Calculated properties

S7 Se3 Sn5 (space group P3m1) (ordered P3m1 structure with 20% unlike-atom pairs) was studied in r2SCAN+D3(BJ), where its configurational energy relative to the ordered P3m1 structure containing 30% unlike pairs equals 0.158 meV atom⁻¹.